Simulation summary

Crystal; Symmetry; System; Theory; Remark; Result
MgTaRuPt; F-43m; -; vdW-DF3-opt2; -; formation energy per atom -0.45 eV per atom
Bi5As4Te; Immm; under 3 GPa; LAK; -; DOS near E_F (about ±0.2 eV) 0.333 states/eV per atom
In2AlF6; C2/m; -; SevenNet-0 (machine-learned potential); -; bulk modulus K 38 GPa
Mg2NiGaO6; R3; +0.5% biaxial strain in the (0001) plane; GGA-PBEsol; -; "DOS near E_F (about ±0.2 eV) 0.581 states/eV per atom; spin polarization near E_F -67.80 %; maximum spin magnetic moment on a single atom 0.229 μB; ΔE vs. the undeformed cell 0.344 meV atom⁻¹; ⟨σ_∥⟩ (tension positive) 1.551 GPa"
InCdSb; R3m; -; HSE; doubtful: it includes the strain energy of another functional's geometry; formation energy per atom 0.04 eV per atom
CrWN2; Cm; -; HSE; -; maximum spin magnetic moment on a single atom 3.185 μB
Ni7Sn; P-6m2; -; GAM; -; net magnetization 0.39 μB/atom
Ta6Mo; I4/mmm; -3% biaxial strain in the (110) plane; EAM (force field); -; "ΔE vs. the undeformed cell 34.42 meV atom⁻¹; ⟨σ_∥⟩ (tension positive) -10.97 GPa"
PbGe2Cl6; C2/m; -; rev-vdW-DF2; -; average volume per atom 32.3 Å³ per atom
PtCoAl; C2/m; -; GGA-PBEsol; -; formation energy per atom -0.59 eV per atom
LiIrSi2O6; R3; -; r²SCAN; doubtful; m_h* (harmonic average over directions) 3.032 mₑ
In3Al2P3As2; R3m; -; PET-OMat-S (machine-learned potential); -; average volume per atom 25.2 Å³ per atom
Al4NPAs2; P-4m2; -; WC; -; calculated electronic band gap 0.67 eV
Al5N4As; R-3m; -; GGA-PBEsol; -; average volume per atom 10.3 Å³ per atom
PbMnZnF6; P312; -; r²SCAN; -; maximum spin magnetic moment on a single atom 4.606 μB
SrZnSi; P-6m2; -; WC; -; formation energy per atom -0.44 eV per atom
Hf2NbS3Te3; P3m1; -3% biaxial strain in the (0001) plane; r2SCAN+D3(BJ); -; lattice strain perpendicular to the (0001) planes 1.372 %
ZnY2Pd3; P4/mmm; -1% biaxial strain in the (001) plane; r²SCAN; doubtful: the k-mesh, or the interpolation on it, may be too coarse; "length of lattice vector a 3.399 Å; c 9.766 Å; average nearest-neighbor distance ⟨d_NN⟩ 2.849 Å; smallest first-neighbour distance of palladium 2.703 Å; largest Pd–ligand distance in the first coordination shell 2.996 Å; lattice strain perpendicular to the (001) planes 1.189 %"
NpNi2Ge2; I4/mmm; -; rVV10; not the ground state; "DOS near E_F (about ±0.2 eV) 1.490 states/eV per atom; spin polarization near E_F 35.61 %; maximum spin magnetic moment on a single atom 3.578 μB"
CS2; P42/mnm; -; rVV10; -; "elastic stiffness coefficient c33 11.26 GPa; elastic stiffness coefficient c44 3.31 GPa"
CoMoAs2; P63/mmc; -; MACE-MPA-0 (machine-learned potential); -; lowest optical phonon frequency at Γ (imaginary shown as negative) 97.62 cm^-1
ZrPd2Co; P4/mmm; -; MACE-MPA-0 (machine-learned potential); -; "modulus of rigidity (Hill average) 83.54 GPa; Hill-averaged Young's modulus 216.6 GPa; elastic stiffness coefficient c11 257.2 GPa; elastic stiffness coefficient c12 144.1 GPa; elastic stiffness coefficient c13 129.6 GPa; elastic stiffness coefficient c33 274.9 GPa"
RbLiCrO4; P63; -; evGW@r2SCAN; -; calculated minimum direct band gap 7.506 eV
ScInPbCl6; P312; +0.5% axial strain in the [0001] direction; HSE; -; calculated electronic band gap 4.35 eV